Calculated properties

Ru3Rh2CoAl6 (C2/m), Pt substituting for Ru (site 1 of 2), 1 in 6 / AM05 / electronic density of states near the Fermi level (within about 0.4 eV) 0.303 states/eV per atom
Co2NiAl3 (P4/mmm) / HSE06 / electronic density of states near the Fermi level (within about 0.4 eV) 0.332 states/eV per atom
InScN2 (P3m1, no. 156) / MACE-MPA-0 (machine-learned potential) / Voigt–Reuss–Hill shear modulus 44.86 GPa / Young's modulus (Voigt–Reuss–Hill average) 119.3 GPa / elastic stiffness constant C11 195.8 GPa / elastic stiffness constant C12 105.1 GPa / elastic stiffness constant C13 90.02 GPa / elastic stiffness constant C33 124.3 GPa
WCa3N3 (P6_3/m, no. 176) / PET-MAD-S 1.6 (machine-learned potential) / bulk modulus 61 GPa
stannite SnZnCu2Se4 / r2SCAN / cell parameter a 5.689 Å / length of lattice vector c 11.43 Å; vs experiment: a = 5.681, c = 11.34 Å (stannite, 300 K)
Al2PdFe(110) surface (P4/mmm, no. 123), t_film = 8.3 Å / PBEsol+DMFT / calculated band gap 0.00 eV
Sn2CdPbS4 (Pm, no. 6), atomically thin sheet, 1 monolayer / HISS / electron effective mass m* 0.15 m_0
Ag3K3As2 (R-3m, no. 166) / rev-vdW-DF2 (remark: doubtful: it includes the strain energy of another functional's geometry) / E_form -0.35 eV/atom